Computed values

When PbAuCsTe2 (space group Cmme) is calculated with sX-LDA, the computed band gap is 0.77 eV.

We ran DFT-HSE06 on InSi2 (space group R-3m) (on the lattice of InGa2) and found that its computed band gap is 0.00 eV.

We ran DFT-HSE06 on Al3BN4 (space group P-43m) and found that its computed band gap is 4.64 eV.

When Sc3Pd2Ga (space group P4/mmm) is calculated with PBEsol+SOC, the computed band gap is 0.00 eV.

When InBa2O3Br (space group P4/nmm) ((001) in-plane biaxial strain of -1%) is calculated with TASK, the computed band gap is 3.33 eV.

When CdSbP (space group P3m1) is calculated with DFT-HSE06, the computed band gap is 0.00 eV.

When Hg3Se2Te (space group Imm2) is calculated with HSE03, the computed band gap is 0.00 eV.

We ran optB88-vdW on N3Cl (space group Cmc21) (pressurized to 4 GPa) and found that its computed band gap is 2.11 eV.

We ran DFT (LDA) on CuNbHf (space group P4/nmm) and found that its computed band gap is 0.00 eV.

We ran CAM-B3LYP on Ag2Y2TeSSe2 (space group Cm) and found that its computed band gap is 4.22 eV.

When MgCu2SnTe4 (space group I-4) is calculated with DFT-HSE06, the computed band gap is 0.71 eV.

When 15R-ZnS (space group R3m) (-1.5% uniaxial deformation along [1-100]) is calculated with DSH, the computed band gap is 4.01 eV. In the lab, unstrained ZnS (zinc blende, F-43m) shows a band gap of 3.7 eV.

We ran r²SCAN+rVV10 on Co2CaSi2 (space group I4/mmm) and found that its computed band gap is 0.00 eV.

We ran r²SCANh+SOC on AuSi2P3 (space group Imm2) and found that its computed band gap is 0.29 eV.

When HgMg3O4 (space group Imm2) is calculated with DFT-PBEsol, the computed band gap is 0.73 eV.

We ran DFT (LDA) on HfCu (space group P4/nmm) and found that its computed band gap is 0.00 eV.